- HfVO4 [C2/m], bands: r2scan, kelvin: 600: r²SCAN+DMFT on the frontier bands at 600 K, paramagnetic paramagnetic gap from DMFT on the frontier bands 1.6 eV, long-time local moment mz (frontier-band DMFT, PM phase) 1 μB
- MgRuO4 [P2/c], bands: r2scan, kelvin: 600: r²SCAN+DMFT on the frontier bands at 600 K, paramagnetic paramagnetic gap from DMFT on the frontier bands 1.5 eV, long-time local moment mz (frontier-band DMFT, PM phase) 2 μB